Na2TeI2Cl4 (Pnnm, no. 58) | r2SCAN+rVV10 | density: 3.31 g/cm³ | energy above competing phases: 98 meV/atom | cohesive energy: 2.55 eV/atom